Calculated properties

[r2SCAN] magnesium zinc oxide Mg5Zn4O9 in C2/m, no. 12: density = 5.13 g/cm³, energy above competing phases = 44 meV/atom, cohesive energy = 4.56 eV/atom
[HSE06+D3] tetragonal SnO: density = 6.81 g/cm³, energy above competing phases = 59 meV/atom; vs measured: density 6.45 g/cm³ (given as specific gravity)
[r2SCAN+rVV10] BiNiFeSbS2 in P2_1, no. 4: density = 7.76 g/cm³, energy above competing phases = 148 meV/atom, cohesive energy = 3.78 eV/atom, states at Fermi level = 0.32 per eV per atom
[r2SCAN+U+rVV10] Cu2AlSi4O11(OH) in P1, no. 1: density = 3.48 g/cm³, energy above competing phases = 35 meV/atom
[r2SCAN] CoSi4 in I41/amd: density = 4.10 g/cm³, energy above competing phases = 181 meV/atom, cohesive energy = 4.74 eV/atom, states at Fermi level = 0.26 per eV per atom
[r2SCAN+rVV10] barium boride Ba7B30 in P4/mmm, no. 123: density = 4.33 g/cm³, energy above competing phases = 33 meV/atom, cohesive energy = 5.98 eV/atom, states at Fermi level = 0.06 per eV per atom
[r2SCAN] Al3O3(PO4) in C2, no. 5: density = 2.76 g/cm³, energy above competing phases = 92 meV/atom, cohesive energy = 6.07 eV/atom
[r2SCAN] CsTa68S8 in Cmmm: density = 14.09 g/cm³, energy above competing phases = 23 meV/atom, cohesive energy = 7.57 eV/atom, states at Fermi level = 0.96 per eV per atom
[r2SCAN] Na3SeF in Pm-3m: density = 3.09 g/cm³, energy above competing phases = 17 meV/atom, cohesive energy = 3.25 eV/atom
[r2SCAN+rVV10] GeSb2Te in R3m, no. 160: density = 6.19 g/cm³, energy above competing phases = 39 meV/atom, cohesive energy = 3.05 eV/atom
[r2SCAN] NiBe16Si16As32 in P1, no. 1: density = 4.16 g/cm³, energy above competing phases = 31 meV/atom, cohesive energy = 3.84 eV/atom
[r2SCAN] titanium oxide TiO in Pm-3m, no. 221: density = 4.76 g/cm³, energy above competing phases = 144 meV/atom, cohesive energy = 6.42 eV/atom, states at Fermi level = 0.57 per eV per atom; vs measured: TiO (phase not stated): density 4.9 g/cm³, cohesive energy 6.44 eV per atom
[r2SCAN] Hf3CO4 in R-3m, no. 166: density = 11.19 g/cm³, energy above competing phases = 150 meV/atom, cohesive energy = 7.73 eV/atom
[r2SCAN] weberite-type La3TaO7: density = 7.14 g/cm³, energy above competing phases = -52 meV/atom, cohesive energy = 7.25 eV/atom
[r2SCAN] gallium nitride GaN in P4_2/mnm, no. 136: density = 5.84 g/cm³, energy above competing phases = 56 meV/atom, cohesive energy = 4.41 eV/atom; vs measured: GaN (wurtzite, P63mc): cohesive energy 4.53 eV per atom; GaN (zincblende, wurtzite): density 6.1 g/cm³ (300 K)
[r2SCAN] ScIn5GaAl5O18 in Cm, no. 8: density = 5.22 g/cm³, energy above competing phases = 34 meV/atom, cohesive energy = 5.54 eV/atom